Calculated properties

formula  symmetry  case  functional  remark  result
β-trisilicon tetranitride  P6_3/m, hexagonal  O_N–H_i complex, on the N site with 3 Si neighbours at a mean 1.74 Å, net spin 0 μB at charge -2 and 1 μB at charge -3, in a metastable form at charge -2  HISS  it has rearranged away from the named sites; one charge is never the lowest (negative U); the pair isn't bound at some charges; such values missed their lab check  ΔE_rel at q = -2, initial geometry q = -3 1.41 eV; Huang–Rhys factor for lattice relaxation after the charge-state change -3 → -2, evaluated in charge state -2 29; effective phonon energy ħΩ in charge state -2, along the -2/-3 configuration coordinate 44 meV; ΔE_rel at q = -3, initial geometry q = -2 1.40 eV; Huang–Rhys factor for lattice relaxation after the charge-state change -2 → -3, evaluated in charge state -3 30; effective phonon energy ħΩ in charge state -3, along the -2/-3 configuration coordinate 41 meV
cubic Sc2O3  Ia-3  F on O's site, net spin 1 μB at charge 0 and 0 μB at charge -1  HISS  such values missed their lab check  ΔE_rel at q = 0, initial geometry q = -1 1.08 eV; Huang–Rhys factor for lattice relaxation after the charge-state change -1 → 0, evaluated in charge state 0 22; effective phonon energy ħΩ in charge state 0, along the 0/-1 configuration coordinate 42 meV; ΔE_rel at q = -1, initial geometry q = 0 0.95 eV; Huang–Rhys factor for lattice relaxation after the charge-state change 0 → -1, evaluated in charge state -1 19; effective phonon energy ħΩ in charge state -1, along the 0/-1 configuration coordinate 42 meV
monoclinic hafnium dioxide  P2_1/c, monoclinic  H_i–O_i complex, net spin 1 μB at charge -2 and 0 μB at charge -3, in a metastable form at charge -3  DFT (r2SCAN)  one charge is never the lowest (negative U); the pair isn't bound at some charges; such values missed their lab check  ΔE_rel at q = -2, initial geometry q = -3 2.27 eV
4H-SiC  P63mc  Mg on Si's site next to Ti on Si's site, on the hexagonal site of Si and the quasi-cubic site of Si, net spin 3 μB at charge +1 and 2 μB at charge 0  hybrid DFT (HSE06)  the spin is unsure; the pair isn't bound at some charges; such values missed their lab check  ΔE_rel at q = +1, initial geometry q = 0 0.29 eV; Huang–Rhys factor for lattice relaxation after the charge-state change 0 → +1, evaluated in charge state +1 4.5; effective phonon energy ħΩ in charge state +1, along the +1/0 configuration coordinate 53 meV; ΔE_rel at q = 0, initial geometry q = +1 0.28 eV; Huang–Rhys factor for lattice relaxation after the charge-state change +1 → 0, evaluated in charge state 0 4.1; effective phonon energy ħΩ in charge state 0, along the +1/0 configuration coordinate 55 meV
hexagonal lanthanum(III) oxide  P-3m1, trigonal  point defect Cu_La, net spin 2 μB at charge +2 and 1 μB at charge +1  DD-r2SCAN  it has rearranged away from the named sites; the same atoms are lower as another defect; from an extrapolated curve; such values missed their lab check  ΔE_rel at q = +2, initial geometry q = +1 1.05 eV; Huang–Rhys factor for lattice relaxation after the charge-state change +1 → +2, evaluated in charge state +2 39
zinc-blende gallium monoarsenide  F-43m, cubic  Te_As–V_As complex, net spin 0 μB at charge +2 and 1 μB at charge +1  hybrid DFT (HSE06)  one charge is never the lowest (negative U); such values missed their lab check  ΔE_rel at q = +2, initial geometry q = +1 0.45 eV; ΔE_rel at q = +1, initial geometry q = +2 0.47 eV
sapphire (aluminium oxide)  -  point defect W_i, net spin 1 μB at charge +3 and 2 μB at charge +2, in a metastable form at charge +3  HISS  one charge is never the lowest (negative U); the same atoms are lower as another defect; such values missed their lab check  ΔE_rel at q = +3, initial geometry q = +2 1.18 eV; Huang–Rhys factor for lattice relaxation after the charge-state change +2 → +3, evaluated in charge state +3 13; effective phonon energy ħΩ in charge state +3, along the +3/+2 configuration coordinate 83 meV; ΔE_rel at q = +2, initial geometry q = +3 1.20 eV; Huang–Rhys factor for lattice relaxation after the charge-state change +3 → +2, evaluated in charge state +2 13; effective phonon energy ħΩ in charge state +2, along the +3/+2 configuration coordinate 83 meV
wurtzite AlN  P63mc  interstitial N, net spin 1 μB at charge 0 and 0 μB at charge -1  HISS  such values missed their lab check  ΔE_rel at q = 0, initial geometry q = -1 1.44 eV; Huang–Rhys factor for lattice relaxation after the charge-state change -1 → 0, evaluated in charge state 0 32; effective phonon energy ħΩ in charge state 0, along the 0/-1 configuration coordinate 41 meV; ΔE_rel at q = -1, initial geometry q = 0 1.33 eV; Huang–Rhys factor for lattice relaxation after the charge-state change 0 → -1, evaluated in charge state -1 20; effective phonon energy ħΩ in charge state -1, along the 0/-1 configuration coordinate 64 meV
β-gallia  -  point defect Se_O, on the O site with 3 Ga neighbours at a mean 1.91 Å, net spin 1 μB at charge +3 and 0 μB at charge +2  hybrid DFT (HSE06)  one charge is never the lowest (negative U); such values missed their lab check  ΔE_rel at q = +3, initial geometry q = +2 1.04 eV; Huang–Rhys factor for lattice relaxation after the charge-state change +2 → +3, evaluated in charge state +3 35; effective phonon energy ħΩ in charge state +3, along the +3/+2 configuration coordinate 24 meV; ΔE_rel at q = +2, initial geometry q = +3 1.26 eV; Huang–Rhys factor for lattice relaxation after the charge-state change +3 → +2, evaluated in charge state +2 39; effective phonon energy ħΩ in charge state +2, along the +3/+2 configuration coordinate 27 meV
wurtzite gallium mononitride  P6_3mc, hexagonal  V_Ga–F_i complex, net spin 2 μB at charge 0 and 1 μB at charge -1  DD-r2SCAN  the same atoms are lower as another defect; the spin is unsure; such values missed their lab check  ΔE_rel at q = 0, initial geometry q = -1 0.60 eV; Huang–Rhys factor for lattice relaxation after the charge-state change -1 → 0, evaluated in charge state 0 15; effective phonon energy ħΩ in charge state 0, along the 0/-1 configuration coordinate 33 meV; ΔE_rel at q = -1, initial geometry q = 0 0.66 eV; Huang–Rhys factor for lattice relaxation after the charge-state change 0 → -1, evaluated in charge state -1 16; effective phonon energy ħΩ in charge state -1, along the 0/-1 configuration coordinate 35 meV
diamond cubic elemental silicon  -  C_Si–N_i complex, net spin 0 μB at charge +1 and 1 μB at charge 0  hybrid DFT (HSE06)  such values missed their lab check  ΔE_rel at q = +1, initial geometry q = 0 0.25 eV; Huang–Rhys factor for lattice relaxation after the charge-state change 0 → +1, evaluated in charge state +1 9.6; effective phonon energy ħΩ in charge state +1, along the +1/0 configuration coordinate 26 meV; ΔE_rel at q = 0, initial geometry q = +1 0.16 eV; Huang–Rhys factor for lattice relaxation after the charge-state change +1 → 0, evaluated in charge state 0 5.6; effective phonon energy ħΩ in charge state 0, along the +1/0 configuration coordinate 29 meV
zinc-blende SiGe  -  point defect Ag_Si, an ordered alloy, net spin 2 μB at charge +1 and 1 μB at charge 0  DD-r2SCAN  the spin is unsure; such values missed their lab check  ΔE_rel at q = +1, initial geometry q = 0 0.04 eV; Huang–Rhys factor for lattice relaxation after the charge-state change 0 → +1, evaluated in charge state +1 2.5; effective phonon energy ħΩ in charge state +1, along the +1/0 configuration coordinate 15 meV; ΔE_rel at q = 0, initial geometry q = +1 0.04 eV; Huang–Rhys factor for lattice relaxation after the charge-state change +1 → 0, evaluated in charge state 0 2.6; effective phonon energy ħΩ in charge state 0, along the +1/0 configuration coordinate 14 meV